| crystal | symmetry | system | method | remark | result |
|---|---|---|---|---|---|
| Ti3MoGe2 | P4/mmm | - | DFT (PBEsol) | without LO-TO splitting | highest Γ-point phonon frequency 263 cm^-1 |
| La4NAsSb2 | P2/m | - | DFT (PBEsol) | - | E_form -1.17 eV atom⁻¹ |
| BaMgAl3 | I-4m2 | +2% uniaxial strain along [100] | PBEsol+D3(BJ) | - | N(E) within ~0.2 eV of EF 0.359 states/eV per atom; energy difference ΔE with respect to the unstrained lattice 2.313 meV atom⁻¹; tension-positive uniaxial stress 1.505 GPa |
| Ba2SnBi | P4/mmm | - | hybrid DFT (HSE06) | - | N(E) within ~0.4 eV of EF 0.432 states/eV per atom; highest Γ-point phonon frequency of the simulation cell 122.8 cm^-1 |
| PdSi | P4/nmm | - | TM | - | N(E) within ~0.4 eV of EF 0.270 states/eV per atom |
| CaHe2HfF6 | Fm-3m | - | PET-MAD-S 1.6 (machine-learned potential) | - | volume 15.7 Å^3/atom |
| Rb4AgH5 | R-3m | - | PET-MAD-S 1.6+D3(BJ) (machine-learned potential) | - | lowest q = 0 optical phonon frequency ν_opt (minus sign if imaginary) -386.3 cm^-1 |
| AlBN2 | Cm | -0.75% biaxial strain in the (001) plane | DFT (LDA) | - | volume 8.7 Å^3/atom |
| ScGa2 | Cmcm | - | DFT (r2SCAN) | - | lowest q = 0 optical phonon frequency ν_opt (minus sign if imaginary) 42.99 cm^-1 |
| TiWSSe3 | P3m1 | - | GFN1-xTB (tight binding) | doubtful: it relaxed to a cell whose proportions differ from the given one's by over 8% | N(E) within ~0.2 eV of EF 0.762 states/eV per atom; Hill shear modulus 16.84 GPa; Hill-averaged Young's modulus 45.73 GPa; second-order elastic constant C11 142.2 GPa; second-order elastic constant C12 34.23 GPa; second-order elastic constant C13 16.38 GPa |
| Ba2Ca6ZnAg3 | I4mm | - | DFT (r2SCAN) | - | calculated band gap Eg 0.00 eV |
| VPtO4 | I41md | - | PBEsol+DMFT | not the ground state | calculated band gap Eg 0.00 eV |
| Ta3B4 | Immm | - | DFT (PBEsol) | - | N(E) within ~0.4 eV of EF 0.267 states/eV per atom |
| MnFe2Al3 | P4/mmm | - | AM05 | - | N(E) within ~0.2 eV of EF 0.937 states/eV per atom; spin polarization near the Fermi level -68.30 %; maximum local spin moment 2.147 μ_B |
| CaCoGeSi2 | I4mm | - | mBEEF | - | volume 16.2 Å^3/atom |
| RbKNaTiOF5 | Imm2 | - | DFT (r2SCAN) | without LO-TO splitting | highest Γ-point phonon frequency 882 cm^-1 |